Calculated properties

α-alumina (R$\bar{3}$c), As dopant on an O site, charge 0, spin 1/2, about C2 symmetry, nucleus: Al with 6 O at 1.86 to 1.97 Å, 4.72 Å from the atom with the most spin, mean of 2 alike; HSE (remark: the isotropic part lacks core polarization); smallest-magnitude principal value of the ²⁷Al hyperfine tensor 11.5 MHz; intermediate-magnitude principal component of A(²⁷Al) 11.6 MHz; ²⁷Al principal hyperfine constant A$_{ii}$ (largest in magnitude) 15.7 MHz
AlN (aluminum nitride), Al-site vacancy complexed with a N-site vacancy, charge +3, spin 3/2, about Cs symmetry, nucleus: Al with 4 N at 1.87 to 1.89 Å, 1.89 Å from the atom with the most spin, mean of 2 alike, the lower in isotropic coupling's size of 2 such; HSE (remark: a state with opposed spins is lower; the ground state is unsure; the isotropic part lacks core polarization); smallest-magnitude principal value of the ²⁷Al hyperfine tensor -8.59 MHz; intermediate-magnitude principal component of A(²⁷Al) -9.56 MHz; ²⁷Al principal hyperfine constant A$_{ii}$ (largest in magnitude) -9.68 MHz